We ran r2SCAN+rVV10 on SF4 adsorbed on bare CoSi2(111), ending in a Si-Co-Si trilayer (coverage 0.91 per nm², intact) (remark: at best metastable, as a reacted form is lower in r2SCAN+rVV10) and found that its deformation energy of the surface is 0.00 eV, its deformation energy of the adsorbate is 0.00 eV, its interaction energy of the deformed adsorbate and surface is -0.29 eV, its nonlocal dispersion term of the adsorption energy is -0.19 eV, its zero-point energy change on adsorption is 0.00 eV and its highest harmonic wavenumber of the adsorbate is 837 cm-1.

We ran r2SCAN+rVV10 on tetragonal (P4mm) BaTiO3(001) sandwiched between SrO-terminated SrIrO3(001) electrodes under short-circuit conditions (17 cation planes thick, ending in TiO2, cubic perovskite SrIrO3 strained to fit the film, abrupt single-domain model, planes counted from the interface that the polarization points away from) (remark: not checked against measurements) and found that its density of states at the Fermi level in cation plane 13 is 1.9e-05 per eV per cation, its density of states at the Fermi level in cation plane 14 is 6.8e-06 per eV per cation, its density of states at the Fermi level in cation plane 15 is 0.00047 per eV per cation, its density of states at the Fermi level in cation plane 16 is 0.0010 per eV per cation and its density of states at the Fermi level in cation plane 17 is 0.017 per eV per cation.